Computed values

Q: What does DFT (r2SCAN) give for WTi2 (010) (P21/m) (11.2 Å thick)?
A: The computed band gap is 0.00 eV.

Task: estimate the DFT (PBEsol) result for Nb2CSb (R-3m).
Answer: formation energy -0.47 eV per atom

Task: estimate the hybrid DFT (HSE06) result for AlCuZr (10-10) (P-62m) (11.3 Å thick) (remark: doubtful: it includes the strain energy of another functional's geometry).
Answer: surface energy 2.19 J/m²

Q: What does DFT (PBEsol) give for NiMn3 (0001) (P63/mmc) (7.8 Å thick)?
A: The density of states within about 0.2 eV of the Fermi level is 0.932 states/eV per atom.